mBEEF run on monoclinic Al3Ga3PAs2Sb3 (Cm) (remark: doubtful: it includes the strain energy of another functional's geometry) finished: ΔE_mix vs. Cm Ga6PAs2Sb3 and Cm Al6PAs2Sb3 = 20.45 meV per atom